S/Ir(111) with 7.9 S atoms nm⁻² adsorbed on the originally clean surface, reaction H2S(g) → S(surface) + H2(g), 0.76 nm² cell; rev-vdW-DF2//r²SCAN+rVV10 (remark: r2SCAN+rVV10 missed its lab check); integral reaction energy at this coverage, averaged from zero coverage -1.64 eV
initially bare wurtzite-structure ZnO(10-10) in which each of 1.5 O per nm² has been replaced by 2 F, reaction O(surface) + 2 HF(g) → 2 F(surface) + H2O(g), 1.34 nm² cell; rev-vdW-DF2//r²SCAN+rVV10 (remark: not checked against measurements); integral reaction energy at this coverage, averaged from zero coverage -1.51 eV; average ΔE of reaction over the coverage range from 0.7 per nm² to the present coverage -1.56 eV
Si0.5Ge0.5(100)-(2×1), with one H on each dimer atom, after replacing 4.9 H per nm² by I, reaction H(surface) + HI(g) → I(surface) + H2(g), 1.23 nm² cell; HSE06//r²SCAN+rVV10 (remark: r2SCAN+rVV10 missed its lab check on metals; one random arrangement of the alloy); integral reaction energy at this coverage, averaged from zero coverage -0.67 eV; average ΔE of reaction over the coverage range from 3.3 per nm² to the present coverage -0.50 eV
4H-SiC(0001), with one H on each top Si atom, after adsorbing 12.2 O per nm², reaction O(g) → O(surface), 0.98 nm² cell; rev-vdW-DF2//r²SCAN+rVV10 (remark: r2SCAN+rVV10 missed its lab check on metals; a rebuilt layer, which a real surface needn't reach; on the hexagonally stacked one of this polytype's two terraces); integral reaction energy at this coverage, averaged from zero coverage -7.31 eV
rearranged form of fluorinated rutile TiO2(110), with terminal F and bridging F, after replacing 5.2 O per nm² by 2 F each, reaction O(surface) + F2(g) → 2 F(surface) + 1/2 O2(g), 1.15 nm² cell; r²SCAN+rVV10 (remark: not checked against measurements; a rebuilt layer, which a real surface needn't reach; sensitive to the slab's thickness); integral reaction energy at this coverage, averaged from zero coverage -4.13 eV
Cl/Cu(100) with 15.8 Cl atoms nm⁻² adsorbed on the originally clean surface, reaction Cl(g) → Cl(surface), 1.01 nm² cell; RPBE//r²SCAN+rVV10 (remark: r2SCAN+rVV10 missed its lab check; a rebuilt layer, which a real surface needn't reach); integral reaction energy at this coverage, averaged from zero coverage -2.37 eV
β-Si3N4(0001) precovered with 6.0 F nm⁻² and 6.0 NH nm⁻², with a further 2.7 HF nm⁻² adsorbed, reaction HF(g) → HF(surface, split or whole), 1.50 nm² cell; (RPA+rSE)@PBEsol//r²SCAN+rVV10 (remark: not checked against measurements; a rebuilt layer, which a real surface needn't reach); integral reaction energy at this coverage, averaged from zero coverage -1.02 eV
initially clean RuAl(110) after adsorption of 23.9 F atoms per nm², reaction F(g) → F(surface), 1.00 nm² cell; rev-vdW-DF2//r²SCAN+rVV10 (remark: r2SCAN+rVV10 missed its lab check; a rebuilt layer, which a real surface needn't reach; r2SCAN+rVV10's magnetism here may be an artefact); integral reaction energy at this coverage, averaged from zero coverage -5.17 eV
hydroxylated m-HfO2(-111) (2.3 nm⁻² terminal OH, 2.3 nm⁻² bridging OH) with 4.6 nm⁻² adsorbed HCl, reaction HCl(g) → HCl(surface, split or whole), 1.31 nm² cell; rev-vdW-DF2//r²SCAN+rVV10 (remark: not checked against measurements); integral reaction energy at this coverage, averaged from zero coverage -1.42 eV; average ΔE of reaction over the coverage range from 3.1 per nm² to the present coverage -1.13 eV
initially clean diamond(100)-(2×1) with symmetric dimers after adsorption of 23.7 O atoms per nm², reaction 1/2 O2(g) → O(surface), 1.01 nm² cell; rev-vdW-DF2//r²SCAN+rVV10 (remark: r2SCAN+rVV10 missed its lab check on metals; a rebuilt layer, which a real surface needn't reach; r2SCAN+rVV10's magnetism here may be an artefact); integral reaction energy at this coverage, averaged from zero coverage -2.48 eV; average ΔE of reaction over the coverage range from 15.8 per nm² to the present coverage -1.59 eV
slab of GaN(0001) passivated with OH on ¾ of its uppermost Ga atoms and H2O on the remaining ¼, after one-for-one replacement of OH by Br to a coverage of 5.7 Br/nm², reaction OH(surface) + HBr(g) → Br(surface) + H2O(g), 1.05 nm² cell; rev-vdW-DF2//r²SCAN+rVV10 (remark: not checked against measurements; a rebuilt layer, which a real surface needn't reach; the polar slab has an unscreened field; the starting surface has a lower form); integral reaction energy at this coverage, averaged from zero coverage -0.49 eV; average ΔE of reaction over the coverage range from 2.9 per nm² to the present coverage -0.38 eV
HF-covered Si(110):H (one H atop each top-layer Si atom, 1.6 adsorbed HF per nm²), reaction HF(g) → HF(surface, split or whole), 1.25 nm² cell; r²SCAN+rVV10 (remark: this method missed its lab check on metals; a rebuilt layer, which a real surface needn't reach); integral reaction energy at this coverage, averaged from zero coverage -1.00 eV; average ΔE of reaction over the coverage range from 0.8 per nm² to the present coverage -1.28 eV